{"formula": "cubic Sc₂O₃", "case": "Au at the Sc position (Au_Sc), substitutional on Wyckoff letter d (multiplicity 24), surrounded by 6 oxygen atoms averaging 2.12 Å away", "xc": "HSE", "remark": "the carriers may be the host's own; a charge may not be stable", "highest stable charge q [e]": 2}
{"formula": "ordered Ga₀.₈₇₅Al₀.₁₂₅As", "sg": "F4̄3m, #216", "case": "Se at the As position (Se_As), ordered alloy, 16e Wyckoff site, mixed Al1Ga3 coordination shell, average bond length 2.45 Å", "xc": "r2SCAN with HSE06 band edges", "remark": "a further charge may be stable; this method missed its lab check", "highest stable charge q [e]": 1, "lowest stable net charge [e]": 0.00}
{"formula": "tetragonal BaTiO₃", "case": "Br at the O position (Br_O), 1b site, CN = 2 (Ti), d_avg = 2.05 Å", "xc": "DD-RSH-CAM", "remark": "the perfect host is probably unstable at 0 K; a further charge may be stable; this method missed its lab check", "highest stable charge q [e]": 1, "lowest stable net charge [e]": 0.00}
{"formula": "Si₂CN₄", "sg": "Aea2, #41", "case": "Ti at the C position (Ti_C)", "xc": "r2SCAN with HSE06 band edges", "remark": "a charge may not be stable; a further charge may be stable; the carriers may be the host's own; this method missed its lab check", "highest stable charge q [e]": 2, "lowest stable net charge [e]": -4}